DFT results

IrCoGeSi (P21), (001) surface, 9.6 Å film by DFT (PBEsol) (remark: doubtful: it includes the strain energy of another functional's geometry) => E_surf 1.80 J/m^2
(010)-oriented Si2COS surface (Cc, #9), 9.3 Å film by DFT (PBEsol) => E_surf 1.13 J/m^2
TiGe2O6 (C2), (001) surface, 11.6 Å film by DFT-LDA (remark: doubtful: it includes the strain energy of another functional's geometry) => E_surf 0.75 J/m^2
(010)-oriented GaAl2Sb3 surface (Imm2, #44), 13.1 Å film by LAK (remark: doubtful: it includes the strain energy of another functional's geometry) => E_surf 0.68 J/m^2
AgCu2AuSn2 (I4mm), (100) surface, 4.1 Å film by DFT (PBEsol) => E_surf 0.93 J/m^2
(010)-oriented ordered Ta0.5Nb0.5 surface (Cmmm, #65), 11.6 Å film by DFT (PBEsol) => E_surf 2.47 J/m^2
Ta5VC6 (C2/m), (100) surface, 6.6 Å film by r2SCAN meta-GGA (remark: doubtful: it includes the strain energy of another functional's geometry) => E_surf 1.39 J/m^2
(001)-oriented α-molybdenum digermanide surface, 8.5 Å film by DFT (PBEsol) => E_surf 2.43 J/m^2